Simulation summary

- Sc6Au5 [Immm], (012) surface: DFT (r2SCAN) surface formation energy 1.3 J m⁻²
- Hf2N4Zr(100) slab [No. 227]: DFT (r2SCAN) surface formation energy 1.3 J m⁻²
- CuBS2 [Pna21], (010) surface: DFT (r2SCAN) surface formation energy 0.3 J m⁻²
- HfWRe2N6 [Amm2], (110) surface: DFT (r2SCAN) surface formation energy 2.4 J m⁻²